DFT results

We ran DFT (r2SCAN) on a freestanding (110) thin film (t = 0.85 nm) of AlOs in Pm-3m (thickness of 4 atomic planes) and found that its separation of atomic planes 1 and 2 from the top after relaxation is 2.121 angstrom, its separation of atomic planes 2 and 3 from the top after relaxation is 2.092 angstrom and its separation of atomic planes 3 and 4 from the top after relaxation is 2.121 angstrom. When a freestanding (001) thin film (t = 1.11 nm) of HfAl3 in I4/mmm (D0₂₂ phase, N = 5 layers, double-sided Al termination) is calculated with DFT (r2SCAN), the separation of atomic planes 1 and 2 from the top after relaxation is 2.129 angstrom, the separation of atomic planes 2 and 3 from the top after relaxation is 2.171 angstrom and the separation of atomic planes 3 and 4 from the top after relaxation is 2.171 angstrom. We ran DFT (r2SCAN) on a free-standing 1.27 nm thick (10-10) film of Ti in P63/mmc (10 atomic layers, both faces Ti-terminated and cut 0.85 Å above the next layer) (remark: magnetic here, unlike the bulk, perhaps spuriously) and found that its separation of atomic planes 1 and 2 from the top after relaxation is 0.804 angstrom, its separation of atomic planes 2 and 3 from the top after relaxation is 1.619 angstrom and its separation of atomic planes 3 and 4 from the top after relaxation is 0.868 angstrom.